DFT results

Within r2SCAN meta-GGA, CuIn3Y4 (space group P4/mmm, No. 123) is found to have an average QTAIM charge of Y of 1.44 e, an average QTAIM charge of Cu of -1.56 e and an average QTAIM charge of In of -1.39 e. Within r2SCAN meta-GGA, CoGa3Sn2Y3 (space group P-62m, No. 189) is found to have a CIELAB lightness of 78, a redness (a*) of 0.00, a b* value of -2 and a CIE 1976 a,b chroma of 2. Within r2SCAN+U, F6MoTl (space group C2/m, No. 12) is found to have an average QTAIM charge of Tl of 0.95 e, an average QTAIM charge of Mo of 2.99 e and an average QTAIM charge of F of -0.66 e. BaIn5Pd (space group P4/mmm, No. 123) was studied in r2SCAN meta-GGA, where its electric field gradient V_zz at Ba equals 2.31 ×10²¹ V/m², its EFG asymmetry (Ba) equals 0.00, its unsigned quadrupole coupling constant (QCC) of Ba equals 13.2 MHz and its highest zero-field quadrupole resonance frequency of the Ba nuclei equals 6.59 MHz.